Rh_2 cluster on TiN(111) with F at 100% of the next-layer N sites, lowest-energy isomer located, incl. any surface reaction / r2SCAN+rVV10 (remark: it reacts with the surface, and a lower structure may well be missing; an idealized termination) / minimum Rh-Rh interatomic distance in the cluster 2.49 Å / shortest interatomic distance to F in the surface 2.01 Å / cluster charge by Bader (QTAIM) partitioning -0.65 e / net spin magnetization of the cluster by Hirshfeld partitioning 0.0 Bohr magnetons / adhesion energy from a single-point free-cluster reference at the supported geometry (positive if bound) 4.63 eV
rhodium cluster containing 3 atoms, supported on copper(100), lowest-energy structure lying parallel to the surface / r2SCAN+rVV10 / minimum Rh-Rh interatomic distance in the cluster 2.44 Å / shortest interatomic distance to Cu in the surface 2.46 Å / cluster charge by Bader (QTAIM) partitioning -0.64 e / net spin magnetization of the cluster by Hirshfeld partitioning 2.1 Bohr magnetons / adhesion energy from a single-point free-cluster reference at the supported geometry (positive if bound) 9.76 eV
rhodium cluster containing 5 atoms, supported on silver(111), lowest-energy 3D or upright configuration / r2SCAN+rVV10 / minimum Rh-Rh interatomic distance in the cluster 2.48 Å / shortest interatomic distance to Ag in the surface 2.67 Å / cluster charge by Bader (QTAIM) partitioning -0.09 e / net spin magnetization of the cluster by Hirshfeld partitioning 6.6 Bohr magnetons / adhesion energy from a single-point free-cluster reference at the supported geometry (positive if bound) 7.18 eV
supported Rh_3 cluster on θ-TaN(0001) terminated by a complete NH layer at the next N positions, lowest-energy structure lying parallel to the surface / PBEsol (remark: an idealized termination) / minimum Rh-Rh interatomic distance in the cluster 2.31 Å / shortest interatomic distance to N in the surface 1.99 Å / cluster charge by Bader (QTAIM) partitioning 0.55 e / net spin magnetization of the cluster by Hirshfeld partitioning 0.0 Bohr magnetons / adhesion energy from a single-point free-cluster reference at the supported geometry (positive if bound) 2.92 eV
2-atom rhodium cluster adsorbed on the α-cristobalite SiO2(101) surface bearing 2.4 trimethylsiloxy and 2.4 OH groups per nm², lowest-energy 3D or upright configuration / r2SCAN+rVV10 (remark: an atom lies within the surface) / minimum Rh-Rh interatomic distance in the cluster 2.21 Å / shortest interatomic distance to O in the surface 2.32 Å / cluster charge by Bader (QTAIM) partitioning 0.12 e / net spin magnetization of the cluster by Hirshfeld partitioning 3.9 Bohr magnetons / adhesion energy from a single-point free-cluster reference at the supported geometry (positive if bound) 1.20 eV
Rh_4 cluster on graphene, lowest-energy 3D or upright configuration / r2SCAN+rVV10 / minimum Rh-Rh interatomic distance in the cluster 2.43 Å / shortest interatomic distance to C in the surface 2.20 Å / cluster charge by Bader (QTAIM) partitioning 0.47 e / net spin magnetization of the cluster by Hirshfeld partitioning 5.7 Bohr magnetons / adhesion energy from a single-point free-cluster reference at the supported geometry (positive if bound) 2.59 eV
3-atom Rh nucleus on H-terminated Si(111) (1 H per top Si), lowest-energy isomer located, incl. any surface reaction / r2SCAN+rVV10 (remark: it reacts with the surface, and a lower structure may well be missing) / minimum Rh-Rh interatomic distance in the cluster 2.66 Å / shortest interatomic distance to H in the surface 1.66 Å / net spin magnetization of the cluster by Hirshfeld partitioning 0.0 Bohr magnetons / adhesion energy from a single-point free-cluster reference at the supported geometry (positive if bound) 11.92 eV
3-atom Rh cluster on the bare AlN(10-10) surface, lowest-energy structure lying parallel to the surface / r2SCAN+rVV10 / minimum Rh-Rh interatomic distance in the cluster 2.50 Å / shortest interatomic distance to N in the surface 2.00 Å / cluster charge by Bader (QTAIM) partitioning -0.87 e / net spin magnetization of the cluster by Hirshfeld partitioning 1.1 Bohr magnetons / adhesion energy from a single-point free-cluster reference at the supported geometry (positive if bound) 8.09 eV
6-atom rhodium cluster supported on the bare (10-10) surface of wurtzite ZnO, lowest-energy structure lying parallel to the surface / r2SCAN+rVV10 (remark: the program warned about an electronic state; the flat form isn't level) / minimum Rh-Rh interatomic distance in the cluster 2.31 Å / shortest interatomic distance to O in the surface 1.96 Å / cluster charge by Bader (QTAIM) partitioning 0.38 e / net spin magnetization of the cluster by Hirshfeld partitioning 4.2 Bohr magnetons / adhesion energy from a single-point free-cluster reference at the supported geometry (positive if bound) 7.65 eV
5-atom Rh cluster on bare W-terminated WC(0001), lowest-energy 3D or upright configuration / r2SCAN+rVV10 / minimum Rh-Rh interatomic distance in the cluster 2.45 Å / shortest interatomic distance to W in the surface 2.48 Å / cluster charge by Bader (QTAIM) partitioning -2.09 e / net spin magnetization of the cluster by Hirshfeld partitioning 1.5 Bohr magnetons / adhesion energy from a single-point free-cluster reference at the supported geometry (positive if bound) 16.86 eV
a 2-atom Rh cluster on bare MgO(100), lowest flat-lying form / r2SCAN+rVV10 / minimum Rh-Rh interatomic distance in the cluster 2.31 Å / shortest interatomic distance to O in the surface 2.14 Å / cluster charge by Bader (QTAIM) partitioning -0.36 e / net spin magnetization of the cluster by Hirshfeld partitioning 3.8 Bohr magnetons / adhesion energy from a single-point free-cluster reference at the supported geometry (positive if bound) 2.41 eV
cluster of 3 Rh atoms on a single layer of 1T-PtSe2, lowest-energy structure lying parallel to the surface / r2SCAN+rVV10 (remark: the flat form isn't level) / minimum Rh-Rh interatomic distance in the cluster 2.47 Å / shortest interatomic distance to Se in the surface 2.29 Å / cluster charge by Bader (QTAIM) partitioning 0.22 e / net spin magnetization of the cluster by Hirshfeld partitioning 1.1 Bohr magnetons / adhesion energy from a single-point free-cluster reference at the supported geometry (positive if bound) 5.80 eV